At the optB88-vdW//rev-vdW-DF2 level, the reaction Mo(CH2CHCH2)Cp(CO)2* → MoCp(CO)2* + CH2CHCH2* on Mo(321) precovered with 1.8 (Cp) per nm² (cell cross-section 1.67 nm^2) (remark: the same calculation in rev-vdW-DF2 missed its lab check on clean surfaces' barriers; the barrier may be far too high, as the path may not begin at the reactant's lowest pose; the clean surface was searched harder than the layer; DFT didn't follow the whole path; the clean surface's value is doubtful) shows an energy of the transition state less that on the clean surface, both relative to the gas of 0.44 eV.
At the rev-vdW-DF2 level, SiH₃CH₃* dissociation into SiH₂CH₃* and H* on the Si-terminated (112) surface of tetragonal WSi₂ with 8.0 preadsorbed Cl atoms per nm² (cell cross-section 1.24 nm^2) (remark: this method missed its lab check on clean surfaces' barriers; the layer has a lower arrangement that the search missed; the surface itself rearranges; counts from the reactant's rearranged layer; the top may be too high, as its layer is in a higher form than the reactant's; may include a further rebuilding of the surface; it binds differently on the clean surface) shows an energy of the transition state less that on the clean surface, both relative to the gas of 1.53 eV.
According to RPBE//rev-vdW-DF2, CH₃OH* dissociation to CH₃O* and H* on the Rh(211) surface with 1.7 preadsorbed EtCp ligands per nm² (cell cross-section 1.78 nm^2) (remark: the clean surface's cell may differ in width) has an energy of the transition state less that on the clean surface, both relative to the gas of 0.19 eV.
At the r2SCAN+rVV10//rev-vdW-DF2 level, the reaction Ir(MeCp)(cod)* → Ir(cyclo[CCH2CH2CHCHCH2CH2CH])(MeCp)* + H* on Ir(111) precovered with 5.6 CO per nm² (1.61 nm² cell, cod: 1,5-cyclooctadiene) (remark: the same calculation in rev-vdW-DF2 missed its lab check on clean surfaces' barriers; the clean surface's value is doubtful) shows an energy of the transition state less that on the clean surface, both relative to the gas of 0.60 eV.
At the optB88-vdW//rev-vdW-DF2 level, SiH₂Cl₂* → SiHCl₂* + H* on Cl-precovered, Si-terminated TaSi₂(101̄2) (9.2 Cl/nm²) (cell cross-section 1.53 nm^2) (remark: the same calculation in rev-vdW-DF2 missed its lab check on clean surfaces' barriers; the layer has a lower arrangement that the search missed; the barrier may be too high, as the path starts above the reactants' lowest state; the surface itself rearranges; counts from the reactant's rearranged layer; the top may be too high, as its layer is in a higher form than the reactant's; may include a further rebuilding of the surface; the layer is metastable; it binds differently on the clean surface) shows an energy of the transition state less that on the clean surface, both relative to the gas of 2.77 eV.
At the RPBE//rev-vdW-DF2 level, the reaction CoH(PF3)4* → Co(PF3)4* + H* on Co/Si-terminated CoSi(100) precovered with 2.6 N(CH3)2 per nm² (1.56 nm² cell) (remark: the clean surface's value is doubtful) shows an energy of the transition state less that on the clean surface, both relative to the gas of 0.87 eV.
At the RPBE//rev-vdW-DF2 level, the reaction Ti(N(CH3)2)4* → Ti(CH3NCH2)(N(CH3)2)3* + H* on Si-terminated C54-TiSi2(111) precovered with 8.8 Si per nm² (cell cross-section 1.82 nm^2) (remark: the search may have missed a lower arrangement of the layer; the clean surface was searched harder than the layer; it binds differently on the clean surface) shows an energy of the transition state less that on the clean surface, both relative to the gas of -0.36 eV.
At the rev-vdW-DF2 level, the reaction Si2Cl6* → 2 SiCl3* on Si-terminated IrSi(011) (axes b < a < c) precovered with 7.6 Si per nm² (1.57 nm² cell) (remark: this method missed its lab check on clean surfaces' barriers; only an estimate, as no saddle converged; the clean surface's value is doubtful; it binds differently on the clean surface) shows an energy of the transition state less that on the clean surface, both relative to the gas of 0.20 eV.
At the optB88-vdW//rev-vdW-DF2 level, Ru(acac)3* → Ru(acac)2* + acac* on Al-precovered Ru(0001) (13.2 Al/nm²) (1.59 nm² cell, acac: acetylacetonate) (remark: the same calculation in rev-vdW-DF2 missed its lab check on clean surfaces' barriers; the surface itself rearranges; the search may have missed a lower arrangement of the layer; DFT didn't follow the whole path; the clean surface's value is doubtful) shows an energy of the transition state less that on the clean surface, both relative to the gas of 0.33 eV.
At the RPBE//rev-vdW-DF2 level, the elementary step MoOCl₄* → MoOCl₃* + Cl* on the Cl-precovered (7.4 per nm²) Si-terminated Mo₃Si(110) surface (cell cross-section 1.35 nm^2) (remark: the layer rearranges into a higher form than its reference, and a lower one may exist; only an estimate, as no saddle converged; it binds differently on the clean surface) shows an energy of the transition state less that on the clean surface, both relative to the gas of 4.86 eV.
At the rev-vdW-DF2 level, surface Al(CH₃)₂Cl splitting into Al(CH₃)Cl and CH₃, all adsorbed, on Al/Ir-terminated IrAl(110) precovered with 7.8 CH₃ per nm² (cell cross-section 1.02 nm^2) (remark: this method missed its lab check on clean surfaces' barriers; the barrier may be too high, as the path starts above the reactants' lowest state; a structure isn't fully relaxed; it binds differently on the clean surface; the clean surface's value is doubtful) shows an energy of the transition state less that on the clean surface, both relative to the gas of 3.65 eV.
According to RPBE//rev-vdW-DF2, the reaction NiCp(NO)* → Ni(cyclo[CCHCHCHCH])(NO)* + H* on Ni/Si-terminated NiSi(111) precovered with 7.8 Ni per nm² (1.16 nm² cell) (remark: it binds differently on the clean surface) has an energy of the transition state less that on the clean surface, both relative to the gas of -1.22 eV.
At the rev-vdW-DF2 level, the SiHCl₃* → SiCl₃* + H* step on Si-terminated t-MoSi₂(112) at a C₆H₆ precoverage of 1.8 nm⁻² (cell cross-section 1.65 nm^2) (remark: this method missed its lab check on clean surfaces' barriers; only an estimate, as no saddle converged; the clean surface's cell may differ in width) shows an energy of the transition state less that on the clean surface, both relative to the gas of -0.21 eV.
According to RPBE//rev-vdW-DF2, the reaction Si3H8* → SiH3SiHSiH3* + H* on Si-terminated MnP-type RhSi(011) (axes b < a < c) precovered with 12.6 Si per nm² (1.58 nm² cell) (remark: the search may have missed a lower arrangement of the layer; the clean surface was searched harder than the layer; it binds differently on the clean surface) has an energy of the transition state less that on the clean surface, both relative to the gas of -0.05 eV.
According to rev-vdW-DF2, the reaction Cu(Me-amd)* → Cu* + Me-amd* on Al-terminated θ-CuAl2(001) precovered with 6.8 CH3 per nm² (1.46 nm² cell, Me-amd: N,N'-dimethylacetamidinate) (remark: this method missed its lab check on clean surfaces' barriers; the saddle has no imaginary mode on a rigid slab; the surface itself rearranges; the layer rearranges into a higher form than its reference, and a lower one may exist; the clean surface was searched harder than the layer) has an energy of the transition state less that on the clean surface, both relative to the gas of 0.87 eV.
According to r2SCAN+rVV10//rev-vdW-DF2, the reaction Ru(acac)2(CO)2* → Ru(acac)2(CO)* + CO* on Al-terminated RuAl(100) precovered with 11.2 H per nm² (1.61 nm² cell, acac: acetylacetonate) (remark: the same calculation in rev-vdW-DF2 missed its lab check on clean surfaces' barriers; it binds differently on the clean surface) has an energy of the transition state less that on the clean surface, both relative to the gas of -2.30 eV.
At the RPBE//rev-vdW-DF2 level, the reaction NiCp(NO)* → Ni(Cp)* + NO* on Si-terminated NiSi2(111) precovered with 5.2 CH3 per nm² (cell cross-section 1.15 nm^2) (remark: it binds differently on the clean surface) shows an energy of the transition state less that on the clean surface, both relative to the gas of 1.04 eV.
At the optB88-vdW//rev-vdW-DF2 level, the reaction TiCpCl3* → Ti(cyclo[CCHCHCHCH])Cl3* + H* on Al-terminated Al3Ti(110) precovered with 8.6 Cl per nm² (cell cross-section 1.4 nm^2) (remark: the same calculation in rev-vdW-DF2 missed its lab check on clean surfaces' barriers; the surface itself rearranges; the layer rearranges into a higher form than its reference, and a lower one may exist; may include a further rebuilding of the surface; the layer is metastable; it binds differently on the clean surface) shows an energy of the transition state less that on the clean surface, both relative to the gas of 1.33 eV.